rev-vdW-DF2 gives the band of the Ir-H stretch of IrH bonded to 9 Ir (one mode per cell) at the reacting site before the step Cl* + H* → HCl (earlier: HCl dissociates at a bond to H) on clean (111) surface of iridium (computational cell 1.0 nm² in area) (remark: not checked against measurements) an absolute IR intensity A per cell (E-field perpendicular to the surface) of 0.5 km/mol. HSE06 on r2SCAN geometries predicts that an O atom (bonded to 2 In and 1 Ga; to 1 In and 2 Ga without the defect; 1.54 Å from the defect) at an O vacancy holding two H (charge +2; as one H on metal and a hydroxyl; the missing O was bonded to 2 In and 1 Ga; nearest metals Ga at 1.9 Å, In at 2.3 Å, In at 2.4 Å, In at 3.4 Å and Ga at 3.5 Å) in amorphous In-Ga oxide (In:Ga = 1:2) (remark: such values missed their lab check; a learned potential made the glass; includes a lasting rearrangement of the glass) has an oxygen-17 quadrupolar coupling C_Q of 5.12 MHz.